Calculated properties

CdN2 [Pnnm], no spin
functional: r2SCAN+rVV10
volume: 12.6 Å³ per atom

NbPbS₂ [P6₃/mmc, #194]
functional: r2SCAN meta-GGA
resistivity at 300 K: 19.0 μΩ cm

Na₃PS₄ [Pmn2₁, #31]
functional: a fit to the RPA's screening (on r2SCAN's bands)
inverse range of the screening: 1.15 Å⁻¹

anatase (TiO₂)
functional: r2SCAN meta-GGA
density: 3.88 g/cm³
cohesive energy: 6.78 eV/atom
experiment: density 3.9 g/cm³ (anatase), cohesive energy 6.5625 eV per atom (anatase, 0 K)

Ti₃Ga₂Ca₃O₁₂ [Ia3̄d, #230]
functional: HSE06 hybrid DFT
theoretical band gap: 5.69 eV

perovskite CaCsH₃ [Pm3̄m, #221]
functional: r2SCAN meta-GGA
density: 3.00 g/cm³
energy above competing phases: 6 meV/atom
cohesive energy: 2.46 eV/atom

MgLiCl₃ [R3, #146]
functional: r2SCAN+rVV10
net magnetic moment: 0.00 μB per atom

SrCoRuAs2 [I-4m2]
functional: DFT (PBEsol)
resistivity at 300 K: 39.7 μΩ cm

Cd₂Cl₃ [C2/m, #12]
functional: r2SCAN+rVV10
formation energy: -1.25 eV per atom

SiBr₂ [Pnma, #62]
functional: optB86b-vdW
net magnetic moment: 0.00 μB per atom

IrLu₃As₂ [P3̄m1, #164]
functional: the learned potential PET-MAD, at its own relaxed structure and not DFT's
volume in a learned potential, at its own relaxed structure: 22.17 Å³ per atom
formation energy in a learned potential, at its own relaxed structures: -1.240 eV per atom
energy above rivals in a learned potential, at its own relaxed structures: 234 meV per atom

NbGeSb [P4/nmm, #129]
functional: r2SCAN meta-GGA
volume: 19.2 Å³ per atom

δ-AlO₂H [Pmn2₁, #31]
functional: DD-RSH-CAM
theoretical band gap: 9.92 eV

Bi2O2(C4O4) [P-1]
functional: r2SCAN+rVV10
formation energy: -0.84 eV per atom

BiKO₂ [C2/c, #15]
functional: HSE06 hybrid DFT
theoretical band gap: 2.87 eV

ScSeCl [Pmmn]
functional: r2SCAN+D4
net magnetic moment: 0.00 μB per atom